1. V_O with added N near the a-HfO2/a-In3GaZn2O8 interface, 0.5 angstroms inside the In3GaZn2O8 (amorphous) from interface 2: HISS (remark: one site in one model; shallow levels aren't counted; includes a wider rearrangement of the stack) thermodynamically stable charge state with E_F at the valence band maximum of amorphous In3GaZn2O8 3 e, stable charge state with the Fermi level at the conduction band minimum of a-In3GaZn2O8 -1 e